{"compound": "(001) PtGa surface", "space_group": "No. 62", "method": "r2SCAN", "surface energy [J/m²]": 1.1}